Computed values

crystal; symmetry; method; net moment [μB/atom]
rhombohedral strontium silver fluoride SrAgF6; R-3m; r2SCAN; 0.12
orthorhombic Cu3O6Se; Cmcm; r2SCAN+U; 0.00
monoclinic Li2FeCrP2O8; P2_1/m; r2SCAN+U; 0.00
tetragonal CoNi6Pd intermetallic; P4/mmm; r2SCAN; 0.83
Ce2PI2; P-3m1; r2SCAN+rVV10; 0.44
orthorhombic VIr intermetallic; Cmmm; r2SCAN; 0.00
rhombohedral palladium gold sulfide PdAuS2; R-3m; r2SCAN; 0.00
PaSnCl6; R-3; r2SCAN+rVV10; 0.12